DFT results

Crystal & Symmetry & System & Functional & Remark & Result \\
\hline
Mn$_{2}$ReSi & Fm-3m & - & DFT (PBEsol) & - & polycrystalline Poisson's ratio ν (Hill average) 0.334; polycrystalline longitudinal elastic wave velocity v$_{l}$ 6.323 km/s; isotropic aggregate V$_{S}$ 3.159 km/s; θ$_{D}$ from the mean sound velocity 466.1 K \\
Pd$_{3}$Pt$_{3}$CoMn & P-4m2 & uniaxial strain ∥ [001]: -3.6% & PET-OMat-S (machine-learned potential) & - & V/N 14.7 A^3/atom \\
Pb$_{2}$SSe & P3m1 & - & DFT (PBEsol) & - & lowest optical phonon frequency at Γ (imaginary shown as negative) 33.13 cm⁻¹ \\
CdHgBe2S4 & P3m1 & +1.5% uniaxial strain along [0001] & HSE06@PBE & - & computed minimum direct energy gap 1.713 eV \\
KLiSe & P4/nmm & +1.6% uniaxial strain along [100] & r²SCAN+D3(BJ) & without LO-TO splitting & ω$_{max}$(Γ) 378 cm⁻¹ \\
GaScMgO$_{4}$ & R3m & under biaxial strain of +1.6% in the (0001) plane & PET-OMAD-S (machine-learned potential) & - & strain energy E$_{s}$ 4.879 meV per atom; average of the two in-plane principal stresses (tension taken as positive) 4.246 GPa \\
Ti$_{3}$ScN$_{4}$ & Pm-3m & - & DFT (PBE) & - & computed band gap E$_{g}$ 0.00 eV \\
Co$_{2}$W & Fd-3m & - & WC & - & density of electronic states g(E) within roughly 0.2 eV on either side of the Fermi level 1.645 states/eV per atom \\